First-principles data

1. CuBiOTe (space group P4/nmm), (100) surface, 6.0 Å film: DFT (PBEsol) (remark: doubtful) work function φ 3.64 eV
2. GeSe2 (space group P-3m1), nanosheet, 1 ML: optB86b-vdW work function φ 5.72 eV